{"compound": "Ag₂TeI₄", "space_group": "I4/m", "method": "r2SCAN+D3(BJ)-ATM", "remark": "without LO-TO splitting", "highest Γ-point phonon frequency [cm-1]": 138}
{"compound": "Al₃Au₅PdZr₃", "space_group": "Imm2", "method": "N12", "mean atomic volume [Å3/atom]": 17.6}
{"compound": "Al₂Ag₂Se₃Te", "space_group": "C2", "method": "MN15", "calculated band gap [eV]": 3.47}
{"compound": "SnPt₂Rh", "space_group": "P4/mmm", "system": "under uniaxial strain of +2.4% in the [110] direction", "method": "PBEsol", "lowest q = 0 optical phonon frequency ν_opt (minus sign if imaginary) [cm-1]": 99.18}
{"compound": "Cu₃La₄Ge", "space_group": "Pmm2", "method": "HSE06", "DOS near EF (about ±0.4 eV) [states/eV per atom]": 0.832, "highest Gamma-point phonon wavenumber of the calculated cell [cm-1]": 149.3}
{"compound": "CuPt₄", "space_group": "I4/mmm", "method": "PET-OMat-S (machine-learned potential)", "mean atomic volume [Å3/atom]": 14.9}
{"compound": "PbIn₂CdAs₄", "space_group": "I4̄2m", "method": "HSE06", "mean atomic volume [Å3/atom]": 29.2}
{"compound": "Ti6InSi", "space_group": "P-6m2", "method": "HSE06", "calculated band gap [eV]": 0.00}
{"compound": "AlCuHf", "space_group": "P6̄m2", "method": "HSE06", "calculated band gap [eV]": 0.00}
{"compound": "ordered Al₀.₂₅Ga₀.₇₅P", "space_group": "P3m1", "method": "PBEsol", "lowest q = 0 optical phonon frequency ν_opt (minus sign if imaginary) [cm-1]": 63.15}
{"compound": "Pb4SnS4Se", "space_group": "R-3m", "system": "+2% biaxial strain in the (0001) plane", "method": "GAM", "calculated band gap [eV]": 0.57}
{"compound": "ZnIrBa₂N", "space_group": "P4/mmm", "method": "MACE-MPA-0 (machine-learned potential)", "mean atomic volume [Å3/atom]": 26.8}